{"formula": "TaNb2VTe8", "sg": "P-1, no. 2", "xc": "r²SCAN", "lowest plasma frequency ω_p along any direction [eV]": 0.94, "largest principal plasma frequency [eV]": 1.52, "plasma frequency along the a axis [eV]": 1.02, "plasma frequency ω_p along b [eV]": 1.50, "plasma frequency along the c axis [eV]": 1.07, "root-mean-square Fermi speed ⟨v_F²⟩^(1/2) [10⁵ m/s]": 2.19}
{"formula": "DyAgSi", "sg": "P-62m, no. 189", "xc": "r²SCAN", "lowest plasma frequency ω_p along any direction [eV]": 1.12, "largest principal plasma frequency [eV]": 1.88, "plasma frequency along the a axis [eV]": 1.12, "plasma frequency ω_p along b [eV]": 1.12, "plasma frequency along the c axis [eV]": 1.88, "root-mean-square Fermi speed ⟨v_F²⟩^(1/2) [10⁵ m/s]": 3.45}
{"formula": "TiNb5C5", "sg": "Cm, no. 8", "xc": "r²SCAN", "lowest plasma frequency ω_p along any direction [eV]": 3.18, "largest principal plasma frequency [eV]": 3.71, "plasma frequency along the a axis [eV]": 3.28, "plasma frequency ω_p along b [eV]": 3.44, "plasma frequency along the c axis [eV]": 3.46, "root-mean-square Fermi speed ⟨v_F²⟩^(1/2) [10⁵ m/s]": 4.22}
{"formula": "AcNiZn2", "sg": "Cmcm, no. 63", "xc": "r²SCAN", "lowest plasma frequency ω_p along any direction [eV]": 3.01, "largest principal plasma frequency [eV]": 5.03, "plasma frequency along the a axis [eV]": 5.03, "plasma frequency ω_p along b [eV]": 3.01, "plasma frequency along the c axis [eV]": 4.01, "root-mean-square Fermi speed ⟨v_F²⟩^(1/2) [10⁵ m/s]": 5.28}
{"formula": "Fe3Ga4", "sg": "C2/m, no. 12", "xc": "r²SCAN", "lowest plasma frequency ω_p along any direction [eV]": 1.25, "largest principal plasma frequency [eV]": 1.71, "plasma frequency along the a axis [eV]": 1.49, "plasma frequency ω_p along b [eV]": 1.71, "plasma frequency along the c axis [eV]": 1.25, "root-mean-square Fermi speed ⟨v_F²⟩^(1/2) [10⁵ m/s]": 1.79}
{"formula": "MnIr5", "sg": "P2/m, no. 10", "xc": "r²SCAN+rVV10", "lowest plasma frequency ω_p along any direction [eV]": 3.63, "largest principal plasma frequency [eV]": 6.42, "plasma frequency along the a axis [eV]": 5.81, "plasma frequency ω_p along b [eV]": 6.42, "plasma frequency along the c axis [eV]": 3.64, "root-mean-square Fermi speed ⟨v_F²⟩^(1/2) [10⁵ m/s]": 4.63}
{"formula": "Sc4Se3S2", "sg": "C2/m, no. 12", "xc": "r²SCAN+rVV10", "lowest plasma frequency ω_p along any direction [eV]": 2.96, "largest principal plasma frequency [eV]": 3.50, "plasma frequency along the a axis [eV]": 3.11, "plasma frequency ω_p along b [eV]": 3.39, "plasma frequency along the c axis [eV]": 3.09, "root-mean-square Fermi speed ⟨v_F²⟩^(1/2) [10⁵ m/s]": 4.67}
{"formula": "BaTaO3", "sg": "Pm-3m, no. 221", "xc": "r²SCAN", "lowest plasma frequency ω_p along any direction [eV]": 4.89, "largest principal plasma frequency [eV]": 4.89, "plasma frequency along the a axis [eV]": 4.89, "plasma frequency ω_p along b [eV]": 4.89, "plasma frequency along the c axis [eV]": 4.89, "root-mean-square Fermi speed ⟨v_F²⟩^(1/2) [10⁵ m/s]": 7.36}